Calculated properties

Task: estimate the PBE0-D3(BJ) on r2SCAN+rVV10 geometries result for the reaction Ti-O + CH3OH → Ti-OCH3 + H-O of one molecule with one Ti-O bond in vitreous TiO2 (at one 1.93 Å bond picked for a low product, with the attacked Ti bonded to 5 O, and the leaving O to 2 Ti at an angle of 155° to the bond) (remark: a learned potential made the glass).
Answer: theoretical supercell bandgap at the Γ point prior to insertion of the molecule 4.97 eV and theoretical supercell band gap at Γ with the unreacted molecule nearby 4.78 eV

Q: What does r2SCAN+rVV10 give for the reaction Si-C + HCl → Si-Cl + H-C of one molecule with one Si-C bond in SiOCN (amorphous, 11 at% H, model formula Si40O40N18C10H14) (at one 1.98 Å bond picked for a low transition state, with the attacked Si bonded to 3 O and 1 C, and the leaving C to 2 H and 2 Si at angles of 101°, 102° and 140° to the bond, before the molecule comes) (remark: the glass is a bond-switching model)?
A: The Bader charge on Si at the site of attack is 3.09 e and the AIM charge on the departing carbon atom is -1.33 e.